Simulation summary

Formula	Case	Functional	Remark	NQCC C_Q for Ga-71 [MHz]	Quadrupolar asymmetry parameter η_Q
amorphous InGaZnO4	Ga atom (bonded to 5 O; 2.67 Å from the defect) at interstitial H (charge -1; as H on metal; nearest metals In at 2.1 Å, In at 2.1 Å, Zn at 2.7 Å, Ga at 2.7 Å and In at 2.7 Å)	DFT (r2SCAN)	such values missed their lab check; a learned potential made the glass; usually not the lowest form at this charge	21.3	0.13